tetragonal sodium potassium niobate in #99, 2/2 superlattice | r2SCAN+rVV10 | spectral reflectance at 589 nm: 17.06 % | RI at 589 nm: 2.407 | optical extinction coefficient at a wavelength of 589 nm: 0.000 | RI at 193 nm: 1.017 | optical extinction coefficient at a wavelength of 193 nm: 1.268; vs experimental value: Na0.5K0.5NbO3 (alloy, Amm2): refractive index = 2.23 (film, at 670 nm, along c, 298 K, approximate value, waveguide refractometry)
orthorhombic PdCoHf2 in #38 | r²SCAN | mean atomic volume: 17.0 Å³/atom
AgRuRh2Co2 in Pm, 2 + 2 superlattice | LDA | N(E) within ~0.4 eV of E_F: 1.373 states/eV per atom | DOS spin polarization near E_F: -10.27 % | highest spin moment of any atom: 1.520 Bohr magnetons
Mg2Zn2Cd2S4TeSe in Cm, 1 + 1 superlattice | WC | theoretical energy band gap: 0.88 eV
hexagonal Au4PdSr in #187 | PBEsol | N(E) within ~0.4 eV of E_F: 0.268 states/eV per atom
trigonal CuYMgAsP in #156, 1/1 superlattice | PBEsol | ΔE_f: -0.87 eV atom⁻¹
orthorhombic Cd2HgMgSe4 in #17, 2/2 superlattice | PET-OMat-S+D3(BJ) (machine-learned potential) | G_VRH: 14.21 GPa | modulus of elasticity (Hill average): 38.87 GPa | Poisson's ratio (Hill): 0.368 | v_L (polycrystal): 3.468 km s⁻¹ | speed of sound (shear waves, polycrystal): 1.587 km s⁻¹ | Θ_D (elastic): 175.0 K
CdSiAsP in P-4, 2 + 2 superlattice | PBEsol | directionally averaged hole effective mass (harmonic mean): 0.198 m0
tetragonal ordered Cr4In0.5Ga0.5 in #83, 1/1 superlattice | r²SCAN (remark: not the ground state; doubtful) | theoretical energy band gap: 0.00 eV
SrH2S2, nanosheet, parallel-stacked bilayer, H on top of Sr | r2SCAN+D3(BJ) | ionization potential: 5.46 eV
orthorhombic Al2NiSc in #63 | PBEsol | N(E) within ~0.4 eV of E_F: 0.450 states/eV per atom
orthorhombic perovskite rubidium niobate | HSE06 | conduction-band effective mass: 0.65 m0
monoclinic Mg2SrBaO8 in #5, 1/1 superlattice | HSE06 | conduction-band effective mass: 1.26 m0
tetragonal FeAlAgCuS4 in #82, 1/1 superlattice | HSE06 (remark: not the ground state) | highest spin moment of any atom: 3.824 Bohr magnetons
trigonal SnZn3Co2MgSi in #156, 1/1 superlattice | MACE-MPA-0 (machine-learned potential) | mean atomic volume: 15.1 Å³/atom
Nb3Si in Pmmn | MS-PBEl | theoretical energy band gap: 0.00 eV; vs experimental value: Nb3Si (phase not stated): band gap = 0 eV (a metal, no gap)
tetragonal AgZr4 in #139 | MVS | theoretical energy band gap: 0.00 eV
orthorhombic W6CrV in #47, 1/1 superlattice | OFR2 | theoretical energy band gap: 0.00 eV
orthorhombic TiHfI5Br in #38, 2/2 superlattice | LDA | N(E) within ~0.4 eV of E_F: 0.559 states/eV per atom
tetragonal MnV2Zr in #123 | BEEF-vdW | ΔE_f: 0.01 eV atom⁻¹
orthorhombic Li2SiTe3 in #44 | r²SCAN | mean atomic volume: 29.6 Å³/atom
orthorhombic IrNiGe2 in #26, 1/1 superlattice | r²SCAN | mean atomic volume: 14.5 Å³/atom
CrGeO2 in R-3m | r²SCAN | mean atomic volume: 11.9 Å³/atom
monoclinic Cu2PtAg in #10, 1/1 superlattice | mBEEF (remark: doubtful: it includes the strain energy of another functional's geometry) | ΔE_f: -0.01 eV atom⁻¹